Computed values

- SiH2Cl2 on a-Si3N4 with 4.3 NH2 and 4.3 NH per nm², adsorbed as the whole molecule, 0.86 per square nanometre: r2SCAN+rVV10 (remark: one small patch, and a learned potential made the glass; the surface is metastable, as it has a lower form) closest bonding distance of adsorbate Si to surface N 2.06 Å, shortest N-H···Cl hydrogen bond length, from surface H to acceptor Cl 2.46 Å, largest change in Si–Cl bond distance upon adsorption 0.185 Å, largest change in Si–H bond distance upon adsorption -0.005 Å